At the r2SCAN with spin–orbit coupling + Boltzmann transport with a constant mean free path level, AlAu2 (space group No. 62) (at the r2SCAN equilibrium geometry, lattice constants ordered b < a < c) (remark: the same calculation in r2SCAN missed its lab check) shows an ordinary Hall coefficient R_0 at 295 K in a weak field parallel to a (negative for electron-like carriers) of 3.26 ×10⁻¹⁰ m³/C, an ordinary Hall coefficient R_0 at 295 K in a weak field parallel to b (negative for electron-like carriers) of 0.532 ×10⁻¹⁰ m³/C, an ordinary Hall resistivity per unit field ρ_H/B at 295 K for weak B along c (negative for electron-like conduction) of 4.98 ×10⁻¹⁰ m³/C and an ordinary R_H at 295 K (low-field limit, directional average, negative if electron-like) of 2.92 ×10⁻¹⁰ m³/C.

According to LAK on r2SCAN geometries, an O atom (bonded to 1 In, 1 Ga and 2 Zn; 3.45 Å from the defect) at an O vacancy holding one H (charge +1; as H on metal; the missing O was bonded to 2 In, 1 Ga and 1 Zn; nearest metals Ga at 1.7 Å, In at 2.4 Å, Zn at 2.6 Å, In at 2.8 Å and Zn at 3.2 Å) in amorphous InGaZnO4 (remark: such values missed their lab check; a learned potential made the glass; the sign means little, as η is near 1) has a nuclear quadrupole coupling constant C_Q of ¹⁷O of 2.90 MHz.

At the DFT (r2SCAN) level, Cu interstitial in a-Al2SiO5 (net charge 0, mean of the cells) (remark: not checked against measurements; a learned potential made the glass; charge or spin leaves the guest in some cells) shows a barrier for 10 Å migration out of its deepest site of 1.39 eV.

According to transition-state theory on HSE06-D3(BJ)//r2SCAN+rVV10, the reaction N-H* + MoCp2H2 → N-MoH2(C5H5)* + CpH (MoCp2H2 = bis(cyclopentadienyl)dihydridomolybdenum) on amorphous Si3N4 surface with 4.3 NH2 nm⁻² and 4.3 NH nm⁻² (1.16 nm² surface unit cell, gas-phase pressure of 10 Pa) (remark: not checked against measurements; its edge-sharing tetrahedra may be unusually reactive; one patch of a glass that a learned potential made; the slab has a lower form) has an Arrhenius desorption energy E_des of the gaseous product, T = 250 °C of 0.99 eV and a decadic logarithm of the rate constant for release of the gaseous product from the surface in s⁻¹ at 250 °C of 9.3.